Calculated properties

With r2SCAN+rVV10+SOC, we obtain for SnAt2 (space group R-3m, #166) an electron band mass of 0.13 m_e.